Simulation summary

## amorphous InGaZnO4 with a low mass density of 4.75 g cm⁻³, O vacancy (charge +1; the missing O was bonded to 3 In; nearest metals In at 2.2 Å, In at 2.3 Å, In at 3.0 Å, Zn at 3.2 Å and In at 3.7 Å)
r2SCAN results
remark: not checked against measurements; a learned potential made the glass; this form is never the stable one in HSE06
standard deviation of the full EPR spectrum due to In, Ga and H hyperfine splittings: 259.7 mT
second-moment width √M_2 of the full In, Ga and H ESR hyperfine envelope omitting the nucleus with the largest share of M_2: 161.4 mT
participation ratio P of the spin distribution (~170-atom cell, whole cell = 1): 0.077

## amorphous Ga-Zn oxide (Ga:Zn = 1:1), O vacancy (charge +1; the missing O was bonded to 1 Ga and 3 Zn; nearest metals Zn at 1.9 Å, Zn at 1.9 Å, Ga at 2.0 Å, Zn at 2.1 Å and Zn at 3.7 Å)
HSE06 on r2SCAN geometries results
remark: not checked against measurements; a learned potential made the glass; this form is never the stable one in HSE06
standard deviation of the full EPR spectrum due to In, Ga and H hyperfine splittings: 7.2 mT
second-moment width √M_2 of the full In, Ga and H ESR hyperfine envelope omitting the nucleus with the largest share of M_2: 4.8 mT
participation ratio P of the spin distribution (~160-atom cell, whole cell = 1): 0.078